DFT results

KRb3Li2Bi2 [Pm]
functional: HISS
computed band-gap energy: 1.01 eV